{"formula": "YAsO₃", "sg": "R3m", "xc": "r2SCAN", "electron effective mass [m_e]": 0.89}
{"formula": "Li₂Ba₂PAs", "sg": "P6̄m2", "xc": "r2SCAN", "remark": "doubtful", "electron effective mass [m_e]": 0.30}
{"formula": "K₂Ag₂TiSe₄", "sg": "C222", "xc": "r2SCAN", "remark": "doubtful", "electron effective mass [m_e]": 0.94}
{"formula": "BeCdZnTe₂Se", "sg": "C2", "xc": "r2SCAN", "electron effective mass [m_e]": 0.15}
{"formula": "LiIrAs₂O₆", "sg": "R3", "xc": "r2SCAN+rVV10", "electron effective mass [m_e]": 0.91}
{"formula": "MgSeO4", "sg": "I-4", "xc": "r2SCAN+D3(BJ)", "electron effective mass [m_e]": 0.66}
{"formula": "SrTa₂S₅O", "sg": "Cm", "xc": "r2SCAN", "electron effective mass [m_e]": 0.97}
{"formula": "Ga4SiGe3O14", "sg": "R-3m", "xc": "LDA", "electron effective mass [m_e]": 0.22}
{"formula": "CsO", "sg": "Immm", "xc": "BLYP", "electron effective mass [m_e]": 0.65}
{"formula": "Tl₂SBr₆", "sg": "Fm3̄m", "xc": "r2SCAN", "electron effective mass [m_e]": 0.35}
{"formula": "InGaS₂", "sg": "Pmn2₁", "xc": "PBEsol", "electron effective mass [m_e]": 0.27}
{"formula": "Rb2CrH5", "sg": "P4/mmm", "xc": "PBEsol", "remark": "not the ground state; doubtful", "electron effective mass [m_e]": 0.67}
{"formula": "AlGaS3", "sg": "Cc", "xc": "BEEF-vdW", "electron effective mass [m_e]": 0.34}
{"formula": "KBiSe₂", "sg": "R3m", "xc": "LDA", "electron effective mass [m_e]": 0.16}
{"formula": "Li₂Mg₂SbP", "sg": "P4mm", "xc": "SCAN", "remark": "doubtful", "electron effective mass [m_e]": 0.43}
{"formula": "Mg2GeSiP4", "sg": "I-4", "xc": "LDA", "electron effective mass [m_e]": 0.36}
{"formula": "La3H2FCl6", "sg": "Cm", "xc": "r2SCAN+D3(BJ)", "remark": "doubtful", "electron effective mass [m_e]": 7.83}
{"formula": "ZnAl₂Se₂S₂", "sg": "P2", "xc": "r2SCAN", "electron effective mass [m_e]": 0.28}
{"formula": "CaSnAs₂", "sg": "I4̄2d", "xc": "r2SCAN", "electron effective mass [m_e]": 0.19}
{"formula": "Ba₂SrZr₃O₉", "sg": "P6₃/mmc", "xc": "r2SCAN", "electron effective mass [m_e]": 0.60}
{"formula": "SnHfSi₂O₈", "sg": "C2/m", "xc": "v2-sregTM", "electron effective mass [m_e]": 0.42}
{"formula": "Pb₂CdSe₂Te", "sg": "P3m1", "xc": "GLLB-SC", "electron effective mass [m_e]": 0.22}
{"formula": "Li₄BaN₂", "sg": "I4₁/amd", "xc": "vdW-DF2", "electron effective mass [m_e]": 0.32}
{"formula": "PbSbNO₂", "sg": "Ima2", "xc": "mBJ", "electron effective mass [m_e]": 1.33}